polar orthorhombic HfO2 (space group #29), zirconium–carbon defect pair (Zr_{Hf}–C_{O}), charge +1, spin 1/2, on the O site with 4 Hf at a mean 2.18 Å, about C1 symmetry, nucleus: O with 3 Hf at 2.04 to 2.15 Å, 2.72 Å from the atom with the most spin | PBEsol on HSE06 geometries (remark: the electron may be partly the host's own) | isotropic ¹⁷O HFCC: -7.52 MHz | uniaxial hyperfine constant b of the oxygen-17 nucleus (A∥ = a + 2b): -6.01 MHz | oxygen-17 quadrupole coupling constant (QCC): 1.26 MHz | atomic spin population (Voronoi partitioning): 0.042 electrons
monoclinic ZrO2, manganese dopant on a zirconium site, charge +1, spin 2, about C1 symmetry, nucleus: O with 3 Zr at 2.05 to 2.19 Å, 4.1 Å from the atom with the most spin | hybrid DFT (HSE06) | atomic p spin population ρp (PAW sphere): 0.028 electrons
amorphous In-Ga oxide (In:Ga = 2:1), O atom (bonded to 3 In and 1 Ga; 3.40 Å from the defect) at interstitial H (charge +1; as a hydroxyl; nearest metals Ga at 2.4 Å, In at 2.6 Å, Ga at 2.9 Å, In at 2.9 Å and In at 3.1 Å) | LAK on r²SCAN geometries (remark: such values missed their lab check; a learned potential made the glass) | oxygen-17 quadrupolar coupling C_Q: -0.73 MHz
GeSe2 with an amorphous structure, reaction Se-Se + H2 → Se-H + H-Se of one molecule with one Se-Se bond, lowest-lying among such bonds considered | r²SCAN on r²SCAN+rVV10 geometries (remark: barely checked against measurements; a learned potential made the glass; probably about 0.2 eV too low, to judge by coupled cluster on molecules; a higher saddle may lie on the way) | ETS (vs. free gas + empty glass): 0.96 eV
clean (110) facet of RuAl, ordered monolayer of the alcohol C18H38O (R-OH → RO* + ½ H2, R = octadecyl), 3.19 molecules/nm², 2 per cell | r²SCAN+rVV10 on rev-vdW-DF2 geometries (remark: this kind of calculation missed its lab check; r2SCAN+rVV10's magnetism here may be an artefact; such changes were mostly too negative) | work function shift relative to the uncoated surface: -1.61 eV
short-circuited Ru(0001)/Hf0.5Zr0.5O2(111)/Ru(0001) capacitor with a polar Pca2_1 film, 6 cation planes thick, ordered alloy, hcp Ru strained to fit the film, abrupt single-domain model, polarization counted from cubic fluorite, with Pt in place of the metal of the electrode's first plane at its top interface, polarized away from the top interface, at the interface that the polarization points away from | r²SCAN+rVV10 (remark: not checked against measurements) | areal density of contacts between oxygen in the film and platinum in the electrode: 6.6 per nm² | minimum O(film)–Pt(electrode) interatomic distance d_min: 2.04 Å | mean interfacial bond length between film O and electrode Pt: 2.20 Å | areal density of contacts between hafnium in the film and platinum in the electrode: 13.3 per nm² | minimum Hf(film)–Pt(electrode) interatomic distance d_min: 3.11 Å | mean interfacial bond length between film Hf and electrode Pt: 3.50 Å
Ti2N (space group #136), cadmium diffusing by the vacancy mechanism, on the Ti sublattice, in a pair with one Ti vacancy | DFT (r2SCAN) | μ(Cd) at the transition state: 0 Bohr magnetons | V_rel (saddle point): 3.3 Å3 | shortest Cd–N separation in the transition-state geometry: 2.52 Å | shortest Cd–Ti separation in the transition-state geometry: 2.66 Å
wurtzite AlN (space group P63mc), Pt on Al's site, net spin 2 μB at charge +1 and 3 μB at charge 0 | hybrid DFT (HSE06) (remark: such values missed their lab check) | emission FWHM at 0 K for electron capture in charge state +1: 0.47 eV | spectral width of the emission at T = 0 K (h⁺ capture, initial q = 0): 0.42 eV
RuTi (space group #221), dissolved Hf, chemical-potential range limited by precipitation of the pure elements or by vacancies forming spontaneously, without other compounds as competing phases | DFT (r2SCAN) (remark: this method missed its lab check; may not be converged with the cell's size; this route is in doubt) | equilibrium activation energy Q for diffusion via Ru vacancies in the Ru-rich limit, measured from its lowest-energy site: 10.90 eV | equilibrium activation energy for diffusion by the Ru vacancy mechanism, relative to its most stable site (Ti-rich limit): 5.81 eV
bare (0001) β-Si3N4, surface N atom (bonded to 2 Si, and to C of the adsorbate; 0.2 Å below the adsorbate-free surface's top heavy atom) beside reacted HCOOH (split into OH (on Si) and CHO (on N and Si)), at a coverage of 0.67/nm² | r²SCAN on r²SCAN+rVV10 geometries (remark: the surface is metastable, as it has a lower form; other products may be lower; less sure, as electrons probably drifted into a level that the hole pulls down) | Bader charge of N with the core hole (hole charge included): -1.49 e
amorphous In-Ga-Zn-O (In:Ga:Zn = 1:4:1), O atom (bonded to 2 Ga and 1 Zn; 3.19 Å from the defect) at an O vacancy (charge 0; the missing O was bonded to 3 Ga; nearest metals Ga at 1.4 Å, Ga at 1.7 Å, Ga at 2.4 Å, Ga at 3.5 Å and In at 3.6 Å) | HSE06 on r²SCAN geometries (remark: such values missed their lab check; a learned potential made the glass) | oxygen-17 quadrupolar coupling C_Q: -5.21 MHz
gaseous WF2Cl4, name: tetrachlorodifluorotungsten | binary-encounter-Bethe (BEB) theory on G0W0 levels//ωB97X-D3(BJ) (remark: not checked against measurements) | peak electron-impact total ionization cross section (TICS): 19.7 Å² | electron energy at the ionization cross section maximum: 78 eV